| crystal | symmetry | functional | result |
|---|---|---|---|
| Cs3FeO3 | P21/c | DFT (r2SCAN) | maximum magnetic moment on an individual atom 3.53 μ_B; magnetisation μ_0M 0.00 T; FM stabilisation energy against the most favourable competing order -77 meV per magnetic atom |
| Bi1 Li3 S3 | P-31m, #162 | DFT (r2SCAN) | modulus of rigidity 27 GPa; Young's modulus 68 GPa |